{"formula": "gas-phase EI fragmentation pathway BiCl₂ + e⁻ → BiCl + Cl⁺ + 2e⁻", "xc": "PBE0-D3(BJ)//ωB97X-D3(BJ)", "remark": "not checked against measurements", "0 K thermochemical threshold energy [eV]": 15.76}
{"formula": "RuAl (ruthenium monoaluminide)", "sg": "No. 221", "case": "freestanding 1.04 nm thick membrane with (100) surface orientation, made, 7 atomic layers, both faces Al-terminated, with 5.6 Cl atoms/nm² adsorbed in an ordered layer on the top face, 300 K, current along [011]", "xc": "PBEsol on rescaled r²SCAN geometries", "remark": "not checked against measurements", "Sharvin conductance per unit width with E_F shifted by -0.2 eV [G₀/nm]": 12.8, "Sharvin conductance per unit width with E_F shifted by -0.1 eV [G₀/nm]": 12.1, "Sharvin conductance per unit width with E_F shifted by +0.1 eV [G₀/nm]": 8.73, "Sharvin conductance per unit width with E_F shifted by +0.2 eV [G₀/nm]": 7.93}
{"formula": "wurtzite gallium mononitride", "sg": "No. 186", "case": "nitrogen-nitrogen pair (Nᵢ–Nᵢ), charge +2, Cs symmetry, local vibrational mode: the 8th highest of 8 found about its light atoms, in a phonon gap", "xc": "r2SCAN", "remark": "the defect has a further local mode, which wasn't calculated", "squared amplitude of the normalized mass-weighted eigenvector on a Ga atom 1.93 Å from the defect N": 0.02, "inclination to the c axis of the motion of one atom of the defect's nitrogen pair [°]": 76}
{"formula": "gaseous HfCp2Me2⁻", "case": "doublet, anion of: bis(cyclopentadienyl)dimethylhafnium", "xc": "ωB97X-D3(BJ)", "remark": "more diffuse functions might bind the anion more; the ion is at best metastable", "energy of zero-point vibrations [eV]": 6.432}
{"formula": "amorphous multicomponent oxide with In, Ga and Zn cations in a mole ratio of 1:1:4", "case": "O atom (bonded to 2 In, 1 Ga and 1 Zn at 1.83 to 2.55 Å), defect-free, quenched sample 3", "xc": "r2SCAN", "remark": "such values missed their lab check; a learned potential made the glass", "¹⁷O quadrupole coupling C_Q (eQV_zz/h) [MHz]": 3.20, "quadrupole asymmetry parameter η": 0.54}
{"formula": "bare W(100) slab", "case": "one impact of a neutral 8 eV He atom, incident along the normal, on a line that passes 1.27 Å from W at the top and 1.01 Å from W 1.5 Å below the top, slab at 0 K, depths below the host's highest atom, negative above it", "xc": "r²SCAN molecular dynamics", "remark": "one trajectory, not a mean", "nearest-neighbor distance of the projectile at t = 19.6 fs [Å]": 1.70, "nearest-neighbor distance of the projectile at t = 24.9 fs [Å]": 1.54, "nearest-neighbor distance of the projectile at t = 34.2 fs [Å]": 1.81, "nearest-neighbor distance of the projectile at t = 41.9 fs [Å]": 2.37, "nearest-neighbor distance of the projectile at t = 49 fs [Å]": 3.15, "nearest-neighbor distance of the projectile at t = 55.8 fs [Å]": 3.63}
{"formula": "free-standing (111) slab of polar orthorhombic (Pca21) ZrO₂ with 3 cation layers", "case": "polar axis c, with 1 × (OH⁻ added on the positive face and H⁺ added on the negative face) per 46 Å² cell", "xc": "r²SCAN+rVV10", "remark": "not checked against measurements", "deviation of the cation interplanar spacing d_1,2 from its bulk value (planes indexed from the surface with positive polarization charge) [%]": 0.5, "deviation of the cation interplanar spacing d_2,3 from its bulk value (planes indexed from the surface with positive polarization charge) [%]": -0.6}
{"formula": "SiO₂/Si(110)", "case": "Si dangling bond (backed by three Si, a centre of the Pb family) near the interface, 0.7 Å into the Si from interface 2, total charge 0, reaction: Si• + H2 → Si-H + H", "xc": "r2SCAN", "remark": "one path at one site in one model; the released atom ends up bonded, not free; the same calculation in HSE06 missed its lab check", "activation energy of the forward reaction [eV]": 1.00, "activation energy of the reverse reaction [eV]": 0.65, "ΔE = E_final − E_initial [eV]": 0.34}
{"formula": "gaseous Al(tBu)2", "case": "name: bis(tert-butyl)aluminium", "xc": "r²SCAN-D4//ωB97X-D3(BJ)", "remark": "not checked against measurements", "IP_vert [eV]": 6.53, "vertical electron affinity (VEA) [eV]": 0.62, "adiabatic electron affinity (EA_a) [eV]": 0.96, "anion vertical electron detachment energy (VEDE) [eV]": 1.21}
{"formula": "clean 2×1-reconstructed Si(001) surface", "case": "band of the Si-H stretch of SiH bonded to three Si (one mode per cell) at the reacting site after the step Si2H6(g) → Si2H5* + H* (at neighbouring atoms of two dimers in one row (bare Si and bare Ge)), 2.4 nm² cell", "xc": "rev-vdW-DF2", "remark": "the product may have lower forms", "mean length of the bonds involved in the stretch [Å]": 1.508}
{"formula": "4H-carborundum", "case": "nitrogen-oxygen pair (Nᵢ–Oᵢ), 4H polytype, charge 0, spin 1/2, about Cs symmetry, nucleus: Si with 1 O at 1.81 Å, 1 N at 1.83 Å and 3 C at 1.88 to 1.92 Å, 1.83 Å from the atom with the most spin", "xc": "r²SCAN on HSE06 geometries", "remark": "this charge is never the stable one", "spin density integrated over the atom's Voronoi cell [electrons]": 0.001}
{"formula": "amorphous InGaZnO₄ with a low mass density of 4.75 g cm⁻³", "case": "Zn atom (bonded to 4 O at 1.93 to 2.10 Å), defect-free, quenched sample 4", "xc": "r²SCAN with semicore states", "remark": "such values missed their lab check; a learned potential made the glass; the sign means little, as η is near 1", "zinc-67 quadrupolar coupling C_Q [MHz]": 27.3}
{"formula": "anatase titanium(IV) oxide", "case": "interstitial nitrogen atom (Nᵢ)", "xc": "HSE06", "remark": "this charge state isn't settled", "N–O nearest-neighbour bond length for charge +5 [Å]": 1.23, "N–O nearest-neighbour bond length for charge +3 [Å]": 1.25, "N–O nearest-neighbour bond length for charge -1 [Å]": 1.43}
{"formula": "amorphous SiO₂ with 4.1 OH groups/nm²", "case": "C atom (in C4H12N, which has no bond to the surface; bonded to 3 H and C; one of 3 alike) of reacted tBuNH2 (turned into C4H12N (with H from the slab, with no bond to the surface)), coverage 0.69 per nm²", "xc": "r²SCAN ΔSCF on r²SCAN+rVV10 geometries", "remark": "not checked against measurements; one small patch, and a learned potential made the glass; the surface is metastable, as it has a lower form; other products may be lower", "core-level C 1s binding-energy shift (relative to C bonded to 3 H and C in gaseous tBuNH2) [eV]": 0.42, "initial-state part of the C 1s shift (relative to C bonded to 3 H and C in gaseous tBuNH2) [eV]": 1.12, "final-state (screening) part of the C 1s shift (relative to C bonded to 3 H and C in gaseous tBuNH2) [eV]": -0.70}
{"formula": "gaseous MoF5", "case": "name: molybdenum pentafluoride", "xc": "binary-encounter-Bethe (BEB) theory on Hartree-Fock orbitals with an ωB97M-V threshold", "remark": "not checked against measurements; Hartree-Fock's electronic state may differ from DFT's", "σ_ion (total, electron impact, 100 eV) [Å²]": 7.73, "σ_ion (total, electron impact, 200 eV) [Å²]": 7.43, "σ_ion (total, electron impact, 500 eV) [Å²]": 5.08, "σ_ion (total, electron impact, 1000 eV) [Å²]": 3.28}
{"formula": "reaction 3/2 MoSi2(s) + MoOCl4(g) → 1/2 Mo5Si3(s) + 1/2 SiO2(s) + SiCl4(g)", "xc": "rev-vdW-DF2", "remark": "this method missed its lab check, putting depositions too far uphill", "reaction energy without zero-point or thermal corrections [eV]": -3.50, "ΔG at 200 °C with each gas at 1 bar [eV]": -3.35, "ΔG at 300 °C with each gas at 1 bar [eV]": -3.32, "ΔG at 400 °C with each gas at 1 bar [eV]": -3.30}
{"formula": "isolated neutral Ge–Rh atom pair", "case": "lowest electronic state found, spin-unrestricted", "xc": "scalar-relativistic LDA", "remark": "unlike r2SCAN's", "2M_S at R = 0.5 Å": 1, "2M_S at R = 0.9 Å": 1, "2M_S at R = 1 Å": 1}
{"formula": "sphalerite-type cadmium(II) telluride", "case": "substitutional platinum impurity at the cadmium site (Pt_{Cd})", "xc": "r²SCAN+rVV10 with HSE06 band edges", "remark": "such peaks were too low in GaN", "peak emission energy E_em for hole capture at charge -1 (if radiative) [eV]": 0.86}
{"formula": "amorphous multicomponent oxide with In, Ga and Zn cations in a mole ratio of 4:2:3", "case": "O atom (bonded to 1 Ga and 2 Zn; to 1 In, 1 Ga and 2 Zn without the defect; 3.30 Å from the defect) at interstitial H (charge +1; as a hydroxyl; nearest metals Zn at 2.3 Å, Zn at 2.4 Å, In at 2.7 Å, In at 2.8 Å and Ga at 2.9 Å)", "xc": "r2SCAN", "remark": "not checked against measurements; a learned potential made the glass; the structure isn't a minimum in HSE06; includes a lasting rearrangement of the glass; without the cell's charged background, about 0.2 eV higher per unit of positive charge; with the core hole its sign may differ", "initial-state oxygen 1s core-electron binding energy minus its mean value in the film without defects [eV]": -0.50, "defect-induced initial-state shift in the O 1s binding energy of the same atom [eV]": -0.38}
{"formula": "gaseous SiPhCl3", "case": "name: trichloro(phenyl)silane", "xc": "r²SCAN-D4//ωB97X-D3(BJ)", "remark": "not checked against measurements", "IP_vert [eV]": 9.38, "adiabatic ionization potential [eV]": 9.12, "adiabatic electron affinity (EA_a) [eV]": 0.56, "anion vertical electron detachment energy (VEDE) [eV]": 2.58}
{"formula": "clean InP(110)", "case": "reaction Zn (adatom) + In (top layer) → Zn (top layer) + In (adatom) (an adatom's exchange into the top layer), 1.47 nm² cell", "xc": "r²SCAN+rVV10", "remark": "not checked against measurements", "net energy change on reaction, ΔE [eV]": -0.39}
{"formula": "second transition state of the Si-N bond-breaking wet-etch reaction of Si(OH)₃-NH₂ (SiN_x cluster model) with aqueous NH₂O⁻", "case": "3 further explicit waters, etchant at 1 mol/L, associative path; at this point: H transfer", "xc": "ωB97M-V/SMD//B3LYP-D4", "Wiberg index of the scissile Si–N bond to the leaving group": 0.55, "partial charge on the central Si from IAO population analysis [e]": 1.83, "leaving N atom charge (IAO) [e]": -0.90}
{"formula": "amorphous In-Ga-Zn oxide (In:Ga:Zn = 1:1:2)", "case": "O atom (bonded to 1 In, 1 Ga and 2 Zn; 3.83 Å from the defect) at interstitial H (charge +1; as a hydroxyl; nearest metals Ga at 2.3 Å, Zn at 2.4 Å, Ga at 2.7 Å, Zn at 2.9 Å and Ga at 3.6 Å)", "xc": "r2SCAN", "remark": "such values missed their lab check; a learned potential made the glass; the sign means little, as η is near 1", "¹⁷O quadrupole coupling C_Q (eQV_zz/h) [MHz]": -1.79, "quadrupole asymmetry parameter η": 0.92}
{"formula": "gas-phase reaction CH3C(O)CHCCH2 → CH3CO + CH2CCH", "xc": "a collision-limit estimate on ωB97M-V//PBE0-D3(BJ) with Lindemann falloff", "remark": "not checked against measurements", "common logarithm of an upper bound to k in s⁻¹ at 300 °C, N₂ bath gas at 100 Pa": -9.6}